Relaxed structures from a DFT study of Sr on Ga's site in Ga7AlAs8 (F-43m)

They can include metastable forms and reference structures, such as a clean host or a free molecule. Learned potentials proposed many of the starting structures, and made any amorphous part.

A periodic cell (Al4As32Ga27Sr, atomic moments summing to 0.6 μB), relaxed in r2SCAN with forces of up to 0.19 eV/Å left:
64
Lattice="0 11.3396 0 -11.3396 0 0 0 0 11.3396" pbc="T T T"
Ga -2.844 2.795 0.027
Ga -5.684 5.675 0.001
Ga -2.855 8.517 0.003
Al -5.703 11.333 0.011
Ga -0.077 11.335 0
As -9.39 4.83 0.847
As -7.118 1.415 1.444
As -1.385 1.445 1.42
As -4.268 4.255 1.421
As -1.473 7.087 1.439
As -7.014 7.178 1.423
As -9.963 9.913 1.416
As -4.231 9.973 1.411
Ga -2.809 0.052 2.8
Ga -5.673 2.839 2.841
Sr -10.576 3.021 2.787
Ga -8.428 5.801 2.846
Ga -0.026 8.497 2.841
Ga -5.596 8.555 2.826
Ga -8.469 11.24 2.835
Ga -2.879 5.672 2.884
As -1.458 9.914 4.248
As -4.253 1.424 4.255
As -7.127 4.239 4.255
As -1.457 4.288 4.268
As -9.955 7.086 4.274
As -4.298 7.091 4.277
As -7.045 9.877 4.281
As -9.636 1.02 4.654
Ga -5.662 0.008 5.67
Ga -2.842 2.876 5.653
Al -5.714 5.668 5.687
Ga -0.093 5.684 5.686
Ga -8.525 8.498 5.683
Ga -2.869 8.501 5.672
Ga -8.458 2.837 5.787
Al -0.103 11.244 5.775
As -1.461 1.433 7.104
As -9.97 4.26 7.099
As -4.253 4.272 7.066
As -7.12 7.08 7.108
As -1.446 7.123 7.112
As -9.928 9.895 7.125
As -4.27 9.921 7.099
As -7.032 1.401 7.152
Ga -2.868 0.007 8.518
Ga -0.025 2.834 8.524
Ga -5.599 2.855 8.496
Ga -8.55 5.676 8.529
Ga -2.856 5.678 8.504
Ga -5.693 8.507 8.51
Ga -0.023 8.523 8.505
Ga -8.52 11.335 8.518
As -9.947 1.402 9.931
As -4.276 1.408 9.946
As -1.467 4.245 9.93
As -7.031 4.251 9.859
As -9.992 7.122 9.899
As -4.27 7.094 9.926
As -7.112 9.915 9.937
As -1.447 9.917 9.905
Ga -8.438 2.817 11.245
Al -0.087 5.72 11.302
Ga -8.543 8.491 11.336

A periodic cell (Al4As32Ga27Sr, charge -1), relaxed in r2SCAN:
64
Lattice="0 11.3396 0 -11.3396 0 0 0 0 11.3396" pbc="T T T"
As -1.504 1.374 1.306
As -9.838 4.394 1.27
As -7.11 1.452 1.381
As -4.258 4.261 1.401
As -7.057 7.126 1.392
As -1.432 7.1 1.397
As -9.959 9.943 1.378
As -4.296 9.908 1.39
Ga -2.877 0.006 2.751
Ga -5.678 2.842 2.818
Ga -8.502 5.728 2.752
Ga -2.842 5.682 2.832
Ga -5.616 8.456 2.824
Ga -0.008 8.513 2.82
Ga -8.429 11.264 2.79
Sr -10.924 2.478 3.124
As -4.255 1.428 4.232
As -7.111 4.281 4.207
As -9.938 7.086 4.236
As -7.024 9.849 4.204
As -1.442 9.949 4.211
As -1.475 4.326 4.262
As -4.247 7.07 4.259
As -9.338 0.812 4.852
Ga -5.692 0.015 5.64
Ga -2.862 2.908 5.645
Ga -8.526 8.52 5.647
Ga -8.428 2.874 5.735
Al -5.697 5.671 5.657
Ga -0.073 5.703 5.656
Ga -2.842 8.524 5.65
Al -0.035 11.247 5.748
As -1.438 1.445 7.049
As -7.023 1.453 7.144
As -9.956 4.281 7.059
As -4.287 4.266 7.083
As -7.105 7.101 7.066
As -1.438 7.123 7.092
As -4.273 9.938 7.06
As -9.962 9.844 7.15
Ga -8.528 0.011 8.472
Ga -2.842 0.009 8.473
Ga -5.616 2.834 8.53
Ga -0.009 2.84 8.485
Ga -8.513 5.678 8.488
Ga -2.849 5.675 8.477
Ga -11.338 8.452 8.534
Ga -5.677 8.51 8.486
As -9.936 1.426 9.911
As -4.253 1.4 9.923
As -7.055 4.262 9.872
As -1.433 4.264 9.897
As -9.928 7.071 9.927
As -4.26 7.091 9.908
As -7.107 9.933 9.892
As -1.439 9.896 9.864
Al -5.701 0.001 11.325
Ga -2.852 2.832 11.308
Ga -8.502 2.909 11.275
Ga -5.678 5.675 11.323
Al -0.011 5.686 11.313
Ga -8.515 8.515 11.319
Ga -2.848 8.52 11.325
Ga -0.076 11.336 11.278

A periodic cell (Al4As32Ga27Sr, charge +1), relaxed in HSE06:
64
Lattice="0 11.3396 0 -11.3396 0 0 0 0 11.3396" pbc="T T T"
Al -5.693 0.005 0.031
Ga -8.546 2.939 0.033
Ga -2.84 8.487 0.005
Ga -8.533 8.582 0.025
Al -11.3 5.638 0.078
As -1.945 1.162 0.9
As -7.09 1.468 1.409
As -4.291 4.354 1.439
As -7.153 7.099 1.414
As -1.405 7.1 1.425
As -4.333 9.838 1.407
As -10.018 4.169 1.509
As -9.967 10.051 1.464
Sr -11.324 1.809 2.841
Ga -5.661 2.856 2.824
Ga -8.581 5.651 2.781
Ga -5.662 8.386 2.84
Ga -11.336 8.53 2.831
Ga -2.986 11.303 2.797
Ga -2.761 5.661 2.887
Ga -8.34 11.313 2.89
As -1.332 4.167 4.163
As -7.031 4.351 4.209
As -9.933 7.1 4.243
As -1.374 10.033 4.211
As -4.251 1.46 4.255
As -4.186 7.089 4.274
As -7.007 9.824 4.27
As -9.393 1.127 4.809
Ga -5.649 0.004 5.643
Ga -2.807 2.934 5.637
Ga -0.057 5.658 5.594
Ga -2.815 8.587 5.648
Al -5.636 5.716 5.688
Ga -8.506 8.484 5.678
Ga -8.4 3.096 5.757
Al -11.301 11.284 5.837
As -1.429 7.098 7.02
As -7.089 1.389 7.085
As -1.419 1.459 7.075
As -4.261 4.259 7.09
As -9.949 4.356 7.123
As -7.078 7.099 7.103
As -4.25 9.951 7.086
As -9.908 9.829 7.177
Ga -8.526 0.001 8.531
Ga -2.809 0.011 8.48
Ga -11.334 2.854 8.488
Ga -5.673 2.865 8.501
Ga -2.851 5.723 8.462
Ga 0.001 8.386 8.514
Ga -5.672 8.531 8.506
Ga -8.499 5.728 8.555
As -1.439 9.832 9.845
As -4.267 1.388 9.911
As -9.918 1.466 9.921
As -7.087 4.257 9.916
As -1.382 4.346 9.862
As -4.267 7.102 9.914
As -7.088 9.95 9.932
As -9.927 7.087 10.003
Ga -2.946 3.09 11.214
Ga -0.053 11.315 11.181
Ga -5.72 5.723 11.329

A periodic cell (Al4As32Ga27Sr, net moment 1 μB), relaxed in HSE06:
64
Lattice="0 11.3396 0 -11.3396 0 0 0 0 11.3396" pbc="T T T"
Al -5.678 0.016 0.015
Ga -8.528 2.936 0.017
Ga -2.837 8.507 0.004
Ga -8.515 8.555 0.007
Al -11.305 5.652 0.054
As -1.885 1.1 0.946
As -7.088 1.463 1.403
As -4.268 4.324 1.433
As -7.129 7.094 1.414
As -1.41 7.102 1.419
As -4.331 9.852 1.415
As -9.943 10.002 1.438
As -9.975 4.223 1.466
Ga -5.664 2.857 2.826
Ga -8.556 5.663 2.789
Ga -5.67 8.411 2.843
Ga -11.335 8.523 2.83
Ga -2.963 11.287 2.817
Sr -0.016 2.011 2.866
Ga -2.795 5.684 2.878
Ga -8.374 11.304 2.854
As -1.38 4.248 4.209
As -7.06 4.319 4.224
As -9.927 7.102 4.247
As -1.392 9.993 4.229
As -4.247 1.457 4.257
As -4.219 7.093 4.277
As -7.017 9.853 4.258
As -9.456 1.07 4.742
Ga -0.044 5.678 5.627
Ga -5.666 0.022 5.657
Ga -2.82 2.936 5.652
Ga -8.413 2.985 5.746
Al -5.656 5.697 5.685
Ga -8.508 8.506 5.673
Ga -2.829 8.565 5.662
Al -11.318 11.271 5.808
As -1.429 7.103 7.05
As -7.061 1.437 7.109
As -1.419 1.454 7.071
As -9.937 4.323 7.099
As -4.27 4.266 7.101
As -7.083 7.105 7.094
As -4.253 9.959 7.088
As -9.918 9.845 7.172
Ga -8.509 0.019 8.507
Ga -2.823 0.028 8.496
Ga -5.67 2.849 8.509
Ga -11.334 2.855 8.491
Ga -8.501 5.709 8.533
Ga -2.846 5.706 8.479
Ga -11.337 8.408 8.519
Ga -5.67 8.53 8.504
As -4.283 1.425 9.901
As -9.911 1.46 9.918
As -7.078 4.265 9.911
As -1.393 4.317 9.889
As -4.26 7.106 9.919
As -1.427 9.855 9.851
As -7.086 9.953 9.925
As -9.923 7.08 9.979
Ga -2.929 2.992 11.234
Ga -0.015 11.298 11.206
Ga -5.699 5.706 11.332

A periodic cell (Al4As32Ga27Sr, charge -1), relaxed in HSE06:
64
Lattice="0 11.3396 0 -11.3396 0 0 0 0 11.3396" pbc="T T T"
Ga -2.875 2.779 0.013
Ga -5.695 5.66 0.022
Ga -8.531 8.486 0.014
Ga -2.844 8.499 0.017
Al -5.693 11.33 0.025
Ga -0.064 11.308 0.015
As -9.329 4.859 0.82
As -1.472 1.373 1.375
As -4.267 4.246 1.435
As -1.451 7.066 1.45
As -7.027 7.161 1.448
As -9.937 9.913 1.439
As -4.24 9.944 1.423
As -7.112 1.391 1.459
Sr -10.89 3.15 2.596
Ga -2.829 0.009 2.828
Ga -5.617 8.543 2.844
Ga -5.683 2.831 2.853
Ga -2.888 5.675 2.904
Ga -8.422 5.757 2.872
Ga -0.012 8.49 2.851
Ga -8.5 11.28 2.911
As -4.257 1.412 4.268
As -7.117 4.223 4.29
As -1.507 4.324 4.337
As -9.947 7.068 4.288
As -4.297 7.1 4.285
As -7.053 9.88 4.275
As -1.429 9.917 4.267
As -9.829 1.252 4.425
Ga -8.499 2.764 5.741
Ga -2.846 2.849 5.686
Al -5.697 5.655 5.691
Ga -0.072 5.676 5.723
Ga -8.514 8.494 5.689
Ga -2.851 8.499 5.68
Ga -5.673 11.334 5.685
Al -0.013 11.3 5.722
As -7.048 1.405 7.142
As -1.431 1.416 7.105
As -9.939 4.244 7.101
As -4.251 4.258 7.088
As -7.107 7.068 7.111
As -1.434 7.123 7.129
As -9.925 9.914 7.105
As -4.264 9.915 7.107
Ga -2.851 0.001 8.523
Ga -5.621 2.838 8.49
Ga -0.01 2.832 8.529
Ga -8.533 5.662 8.537
Ga -2.846 5.668 8.518
Ga -5.684 8.495 8.522
Ga -0.002 8.539 8.494
Ga -8.513 11.33 8.521
As -9.946 1.39 9.947
As -4.29 1.4 9.928
As -7.032 4.23 9.872
As -1.452 4.234 9.948
As -9.974 7.132 9.889
As -4.27 7.076 9.946
As -7.102 9.91 9.947
As -1.436 9.903 9.911
Ga -8.431 2.8 11.271
Al -0.043 5.728 11.29

A periodic cell (Al4As32Ga27Sr, charge +1), relaxed in DD-RSH-CAM:
64
Lattice="0 11.3396 0 -11.3396 0 0 0 0 11.3396" pbc="T T T"
Al -5.694 0.007 0.032
Ga -8.553 2.943 0.039
Ga -2.841 8.487 0.005
Ga -8.538 8.592 0.029
Al -11.299 5.632 0.085
As -1.949 1.166 0.897
As -7.089 1.47 1.404
As -4.293 4.361 1.442
As -7.164 7.098 1.413
As -1.401 7.099 1.423
As -4.338 9.839 1.405
As -10.043 4.152 1.527
As -9.971 10.064 1.467
Sr -11.324 1.772 2.842
Ga -5.659 2.856 2.823
Ga -8.59 5.644 2.779
Ga -5.662 8.377 2.84
Ga -11.334 8.531 2.83
Ga -2.988 11.304 2.798
Ga -2.752 5.654 2.889
Ga -8.336 11.315 2.89
As -1.312 4.147 4.143
As -7.025 4.359 4.206
As -9.933 7.101 4.242
As -1.367 10.043 4.211
As -4.248 1.463 4.257
As -4.18 7.083 4.278
As -7.003 9.821 4.27
As -9.392 1.126 4.817
Ga -5.65 0.006 5.642
Ga -2.8 2.938 5.631
Ga -0.058 5.652 5.586
Ga -2.813 8.596 5.646
Al -5.635 5.717 5.689
Ga -8.507 8.484 5.678
Ga -8.398 3.106 5.758
Al -11.301 11.285 5.839
As -1.431 7.097 7.011
As -7.092 1.392 7.082
As -1.418 1.458 7.07
As -4.262 4.26 7.085
As -9.952 4.363 7.126
As -7.075 7.097 7.1
As -4.252 9.954 7.088
As -9.91 9.829 7.177
Ga -8.526 0.003 8.531
Ga -2.808 0.014 8.482
Ga -11.333 2.853 8.487
Ga -5.672 2.862 8.501
Ga -2.852 5.725 8.46
Ga 0.001 8.377 8.514
Ga -5.671 8.532 8.507
Ga -8.498 5.731 8.559
As -1.439 9.828 9.842
As -4.268 1.387 9.917
As -9.916 1.469 9.922
As -7.089 4.254 9.918
As -1.374 4.354 9.861
As -4.267 7.101 9.914
As -7.085 9.954 9.934
As -9.929 7.083 10.016
Ga -2.949 3.101 11.21
Ga -0.053 11.317 11.177
Ga -5.725 5.726 11.328

A periodic cell (Al4As32Ga27Sr, net moment 1 μB), relaxed in DD-RSH-CAM:
64
Lattice="0 11.3396 0 -11.3396 0 0 0 0 11.3396" pbc="T T T"
Al -5.678 0.018 0.016
Ga -8.535 2.94 0.022
Ga -2.836 8.509 0.004
Ga -8.518 8.562 0.009
Al -11.305 5.647 0.061
As -1.889 1.1 0.942
As -7.086 1.464 1.398
As -4.269 4.33 1.435
As -7.138 7.092 1.412
As -1.407 7.101 1.416
As -4.337 9.853 1.412
As -9.945 10.011 1.441
As -10 4.207 1.483
Ga -5.663 2.857 2.826
Ga -8.564 5.657 2.788
Ga -5.67 8.401 2.842
Ga -11.334 8.525 2.829
Ga -2.966 11.288 2.817
Sr -0.016 1.972 2.869
Ga -2.788 5.68 2.878
Ga -8.37 11.305 2.853
As -1.361 4.231 4.19
As -7.055 4.326 4.223
As -9.926 7.103 4.246
As -1.387 10.002 4.229
As -4.245 1.459 4.259
As -4.215 7.087 4.282
As -7.014 9.851 4.257
As -9.452 1.063 4.752
Ga -2.815 2.94 5.647
Ga -0.045 5.674 5.62
Ga -5.667 0.024 5.656
Ga -8.414 2.995 5.745
Al -5.655 5.698 5.685
Ga -8.508 8.508 5.672
Ga -2.829 8.572 5.66
Al -11.32 11.271 5.811
As -1.431 7.102 7.042
As -7.064 1.44 7.106
As -1.418 1.454 7.067
As -9.94 4.328 7.101
As -4.271 4.268 7.097
As -7.081 7.103 7.091
As -4.254 9.963 7.089
As -9.921 9.845 7.174
Ga -8.509 0.021 8.505
Ga -2.822 0.03 8.498
Ga -5.67 2.847 8.509
Ga -11.334 2.854 8.49
Ga -8.501 5.711 8.535
Ga -2.846 5.708 8.478
Ga -11.337 8.399 8.519
Ga -5.669 8.531 8.504
As -1.426 9.853 9.848
As -4.284 1.425 9.907
As -9.908 1.463 9.918
As -7.08 4.264 9.912
As -1.387 4.324 9.888
As -4.26 7.107 9.92
As -7.082 9.958 9.927
As -9.925 7.075 9.99
Ga -2.928 3.001 11.234
Ga -0.014 11.301 11.203
Ga -5.701 5.708 11.332

A periodic cell (Al4As32Ga27Sr, charge -1), relaxed in DD-RSH-CAM:
64
Lattice="0 11.3396 0 -11.3396 0 0 0 0 11.3396" pbc="T T T"
Ga -2.871 2.779 0.019
Ga -5.698 5.658 0.024
Ga -8.534 8.482 0.016
Ga -2.845 8.499 0.016
Al -5.696 11.329 0.027
Ga -0.066 11.312 0.022
As -9.329 4.864 0.815
As -1.456 1.39 1.391
As -4.266 4.246 1.434
As -1.45 7.065 1.449
As -7.027 7.161 1.449
As -9.938 9.914 1.438
As -4.237 9.952 1.421
As -7.112 1.388 1.459
Sr -10.879 3.158 2.588
Ga -2.823 0.016 2.829
Ga -5.614 8.545 2.844
Ga -5.683 2.831 2.853
Ga -2.885 5.67 2.904
Ga -8.424 5.757 2.876
Ga -0.01 8.488 2.851
Ga -8.506 11.282 2.911
As -4.257 1.413 4.267
As -7.118 4.223 4.292
As -1.492 4.309 4.321
As -9.95 7.065 4.29
As -4.3 7.094 4.287
As -7.055 9.881 4.273
As -1.427 9.919 4.267
As -9.848 1.26 4.415
Ga -8.505 2.764 5.739
Ga -2.84 2.847 5.679
Al -5.699 5.653 5.692
Ga -0.074 5.67 5.72
Ga -8.515 8.493 5.687
Ga -2.851 8.498 5.679
Ga -5.674 11.334 5.684
Al -0.016 11.301 5.72
As -7.049 1.407 7.141
As -1.427 1.415 7.104
As -9.939 4.245 7.1
As -4.249 4.26 7.08
As -7.107 7.066 7.11
As -1.433 7.122 7.128
As -9.927 9.919 7.099
As -4.264 9.915 7.106
Ga -2.85 0.002 8.524
Ga -5.618 2.838 8.489
Ga -0.009 2.833 8.53
Ga -8.535 5.66 8.541
Ga -2.847 5.668 8.518
Ga -5.684 8.494 8.523
Ga -0.002 8.541 8.493
Ga -8.513 11.332 8.522
As -9.949 1.388 9.949
As -4.291 1.397 9.934
As -7.034 4.227 9.873
As -1.452 4.235 9.95
As -9.981 7.127 9.894
As -4.271 7.074 9.947
As -1.435 9.904 9.914
As -7.102 9.911 9.95
Ga -8.434 2.796 11.273
Al -0.048 5.722 11.296

A periodic cell (Al4As32Ga27Sr, charge -1), relaxed in HSE06:
64
Lattice="0 11.3396 0 -11.3396 0 0 0 0 11.3396" pbc="T T T"
As -1.498 1.381 1.31
As -9.851 4.38 1.283
As -7.109 1.451 1.378
As -4.26 4.263 1.396
As -7.06 7.125 1.391
As -1.433 7.101 1.393
As -9.957 9.943 1.376
As -4.293 9.906 1.392
Ga -2.873 0.008 2.749
Ga -5.676 2.842 2.816
Ga -8.503 5.723 2.751
Ga -2.842 5.68 2.828
Ga -5.615 8.451 2.823
Ga -0.008 8.511 2.817
Ga -8.422 11.259 2.785
Sr -10.929 2.468 3.15
As -4.253 1.428 4.23
As -7.107 4.282 4.206
As -9.935 7.087 4.232
As -7.02 9.847 4.203
As -1.439 9.952 4.209
As -1.475 4.33 4.262
As -4.244 7.067 4.26
As -9.325 0.799 4.861
Ga -5.699 0.021 5.637
Ga -2.864 2.908 5.643
Ga -8.529 8.526 5.644
Ga -2.842 8.527 5.648
Ga -8.427 2.877 5.734
Al -5.693 5.669 5.659
Ga -0.072 5.709 5.655
Al -0.034 11.245 5.753
As -1.438 1.447 7.048
As -7.024 1.457 7.145
As -9.955 4.283 7.057
As -4.287 4.264 7.086
As -7.104 7.102 7.06
As -1.438 7.127 7.091
As -4.276 9.941 7.055
As -9.963 9.841 7.155
Ga -8.53 0.016 8.47
Ga -2.842 0.006 8.469
Ga -5.616 2.834 8.538
Ga -0.008 2.841 8.486
Ga -8.513 5.68 8.485
Ga -2.851 5.678 8.475
Ga 0 8.448 8.542
Ga -5.683 8.515 8.482
As -9.936 1.427 9.912
As -4.249 1.396 9.924
As -7.057 4.265 9.872
As -1.435 4.265 9.895
As -9.928 7.065 9.932
As -4.265 7.095 9.902
As -7.107 9.939 9.893
As -1.439 9.898 9.865
Al -5.697 -0.001 11.327
Ga -2.852 2.832 11.308
Ga -8.504 2.91 11.276
Ga -5.681 5.678 11.32
Al -0.012 5.679 11.318
Ga -8.514 8.515 11.317
Ga -2.852 8.52 11.319
Ga -0.076 11.338 11.281

A periodic cell (Al4As32Ga27Sr, charge -1), relaxed in DD-RSH-CAM:
64
Lattice="0 11.3396 0 -11.3396 0 0 0 0 11.3396" pbc="T T T"
As -1.478 1.408 1.317
As -9.91 4.318 1.341
As -7.107 1.451 1.37
As -4.266 4.271 1.387
As -7.069 7.124 1.394
As -1.43 7.104 1.385
As -4.292 9.91 1.391
As -9.963 9.954 1.368
Ga -2.865 0.024 2.742
Ga -8.521 5.709 2.745
Ga -5.677 2.846 2.81
Ga -2.842 5.683 2.818
Ga -5.613 8.446 2.827
Ga -0.008 8.519 2.812
Ga -8.423 11.261 2.777
Sr -10.935 2.405 3.228
As -4.254 1.433 4.223
As -7.105 4.287 4.205
As -1.462 4.328 4.242
As -9.933 7.097 4.225
As -7.02 9.85 4.201
As -1.432 9.965 4.208
As -4.241 7.06 4.263
As -9.271 0.753 4.905
Ga -5.7 0.027 5.63
Ga -2.859 2.913 5.63
Ga -0.073 5.717 5.641
Ga -8.525 8.528 5.642
Ga -2.842 8.536 5.643
Ga -8.428 2.885 5.731
Al -5.694 5.667 5.657
Al -0.025 11.244 5.753
As -1.432 1.446 7.035
As -9.962 4.291 7.047
As -4.276 9.947 7.048
As -7.024 1.46 7.141
As -4.288 4.265 7.082
As -7.099 7.097 7.057
As -1.436 7.132 7.086
As -9.964 9.839 7.158
Ga -8.526 0.018 8.466
Ga -2.842 0.012 8.461
Ga -5.614 2.829 8.545
Ga -0.007 2.843 8.478
Ga -8.517 5.68 8.48
Ga -2.851 5.685 8.469
Ga -5.681 8.52 8.478
Ga -11.337 8.437 8.554
As -9.934 1.432 9.903
As -4.246 1.393 9.932
As -7.067 4.262 9.872
As -1.43 4.271 9.892
As -9.933 7.048 9.949
As -4.268 7.099 9.897
As -7.102 9.942 9.899
As -1.436 9.905 9.861
Ga -0.077 0.013 11.276
Ga -2.85 2.841 11.306
Ga -8.522 2.914 11.288
Ga -5.692 5.684 11.314
Al -0.013 5.658 11.338
Ga -8.518 8.519 11.317
Ga -2.852 8.526 11.311
Al -5.696 11.338 11.329
